Simulation summary

orthorhombic S2 Sc2 Te1 (Immm); HSE06; formation enthalpy -1.9 eV atom⁻¹
monoclinic Bi1 Pt4 Sb3 Se4 (Cm); PET-MAD-S 1.6 (machine-learned potential); formation enthalpy -0.4 eV atom⁻¹
tetragonal Ga1 Ge1 Ru4 Zn2 (P4/mmm), Ge_Ru^{0}, 32-atom cell, from the pure elements; r2SCAN; E_f 0.7 eV
VPd4Cu3 (Pmma), Cr substituting for V, 1 in 4; PBEsol (remark: doubtful); substitutional energy 0.6 eV